Calculated properties

BaIn$_{2}$GaGe (Imm2, No. 44)
functional: DFT-r2SCAN
interband ε2 (3 eV): 15
interband ε2 (5 eV): 5.0